{"compound": "TS1 of aqueous Si-N scission by OH⁻ (silicon nitride modeled as the cluster Si(OH)3-N(SiH3)2)", "system": "3 further explicit waters, etchant at 1 mol/L, associative path; at this point: Si-O forms and H transfer", "method": "ωB97M-V/SMD//B3LYP-D4", "Wiberg bond index of the Si–N bond to the leaving group": 0.70, "IAO atomic charge at the Si centre [e]": 1.85, "IAO charge on the leaving N [e]": -1.34, "bond order (Wiberg) of the nascent Si–O bond": 0.18}
{"compound": "hydroxylated α-Al2O3(0001) surface with 15.3 bridging OH groups per nm²", "system": "gain peak (mostly the O-H stretch of hydrogen-bonded OH bonded to two Al and Hf; the lower in wavenumber of 2 such) in the infrared difference spectrum (after less before, reacting groups only, field normal to the surface, 20 cm-1 line width) of the step O-H* + HfI4 → O-HfI3* + HI, cell area 1.4 nm²", "method": "r2SCAN+rVV10", "remark": "such values missed their lab check in r2SCAN+rVV10; the product may have lower forms", "wave number (harmonic) [cm-1]": 3362}
{"compound": "hcp cadmium metal", "space_group": "P6_3/mmc, #194", "system": "r2SCAN-relaxed structure", "method": "PBEsol + Boltzmann transport with a constant relaxation time", "remark": "the same calculation in r2SCAN missed its lab check on Hall coefficients for a constant mean free path; the mean Hall coefficient's sign depends on the scattering that is assumed", "ordinary RH (B ∥ a, B → 0, 295 K) [×10⁻¹⁰ m³/C]": -0.822, "ordinary weak-field Hall coefficient at 295 K with the field along the c axis (negative for electron-like carriers) [×10⁻¹⁰ m³/C]": 1.05, "direction-averaged ordinary low-field Hall coefficient RH at 295 K (negative for electrons) [×10⁻¹⁰ m³/C]": -0.198}
{"compound": "amorphous InGaZnO4 with a low mass density of 5.53 g cm⁻³", "system": "Zn atom (bonded to 5 O and 1 H; to 5 O without the defect; 2.04 Å from the defect) at interstitial H (charge -1; as H on metal; nearest metals Zn at 1.6 Å, Zn at 2.0 Å, Zn at 2.6 Å, Ga at 3.1 Å and Ga at 3.2 Å)", "method": "LAK on r2SCAN geometries", "remark": "such values missed their lab check; a learned potential made the glass; usually not the lowest form at this charge", "C_Q(⁶⁷Zn) [MHz]": 16.0}
{"compound": "gas-phase reaction Cd(OEt)2 → CdH(OEt) + MeCHO", "method": "r2SCAN-D4//PBE0-D3(BJ)", "remark": "not checked against measurements", "one-step activation enthalpy at 298 K [kJ/mol]": 127.2}
{"compound": "bare β-Si3N4(0001)", "system": "reaction Hf(NMe2)3* → Hf(NMe2)2* + NMe2* (further dissociation; following Hf(NMe2)4 → Hf(NMe2)3* + NMe2*; the grafted Hf is bonded to one N of the surface), 1.50 nm² cell", "method": "rev-vdW-DF2//r2SCAN+rVV10", "remark": "not checked against measurements; other bonds change too; the initial surface has a lower form", "reaction energy, E(products) − E(reactants) [eV]": 0.93}
{"compound": "CuAl2", "space_group": "I4/mcm", "system": "interstitial B", "method": "RPBE", "remark": "not checked against measurements", "formation energy relative to the most stable B site in the extreme Cu-rich limit, where a native defect has zero formation energy [eV]": 0.00, "formation energy relative to the most stable B site in the extreme Al-rich limit, where a native defect has zero formation energy [eV]": 0.03, "relative formation energy of B (most stable site = 0) at chemical potentials midway between the two limits [eV]": 0.00}
{"compound": "loss of one H atom from adsorbed CH2N to the surface, forming HCN* and H*, on Si-terminated TiSi2 (C54) (111)", "method": "rev-vdW-DF2", "remark": "not checked against measurements", "reaction energy with each species adsorbed separately [eV]": 0.12}
{"compound": "reaction Ru(Me-amd)2(CO)2* → Ru(Me-amd)2(CO)* + CO* on Ru/Si-terminated CsCl-type RuSi(110)", "system": "Me-amd: N,N'-dimethylacetamidinate", "method": "harmonic transition-state theory on optB88-vdW//rev-vdW-DF2", "remark": "the same calculation in rev-vdW-DF2 missed its lab check on barriers; no saddle, as the path falls straight to the products", "log10 of the forward rate constant in s⁻¹ at 200 °C": 9.5, "log10 of the forward rate constant in s⁻¹ at 300 °C": 9.5, "log10 of the forward rate constant in s⁻¹ at 400 °C": 9.6, "log10 kb (s⁻¹ per site, unit coverages) at 300 °C": -8.5, "log10 of the fraction of gas-phase collisions with the surface that lead to reaction at 300 °C": -0.7}
{"compound": "non-crystalline SiO2 with 4.1 surface OH groups per square nanometer", "system": "bis(ethylcyclopentadienyl)ruthenium adsorbed on a full inhibitor layer of methanesulfonic acid (bound by MeSO3H + OH* → CH3SO3* + H2O; 3.4 per nm²), 1.45 nm² supercell", "method": "transition-state theory on ωB97M-V//r2SCAN+rVV10", "remark": "not checked against measurements; one patch of a glass that a learned potential made; the slab has a lower form; with estimated vibrations", "activation energy of non-dissociative desorption at 250 °C (Arrhenius) [eV]": 0.76, "lg(k_des/s⁻¹), molecular desorption, T = 150 °C": 9.2, "lg(k_des/s⁻¹), molecular desorption, T = 250 °C": 10.9, "lg(k_des/s⁻¹), molecular desorption, T = 350 °C": 12.1}
{"compound": "aqueous [B(C4H4O6)(OH)]", "system": "trigonal planar, singlet, ligand bound by 2 alcohol O, protonated at carboxyl O ×2; ligand, in any protonation state: L-tartrate", "method": "ωB97M-V/SMD//B3LYP-D4 with no outer waters", "lowest Wiberg bond order from B to the ligand's alcohol O": 0.92, "highest Wiberg bond order from B to the ligand's alcohol O": 0.93, "WBI(B–OH)": 1.07}
{"compound": "the gas-phase dissociative ionization e⁻ + NMe3 → NMe2⁺ + CH3 + 2 e⁻", "system": "parent molecule: trimethylamine", "method": "r2SCAN-D4//ωB97X-D3(BJ)", "remark": "a ground state's spin is unsure; the ion is taken intact, though it has a lower isomer", "reaction threshold energy from thermochemistry at 0 K [eV]": 11.50}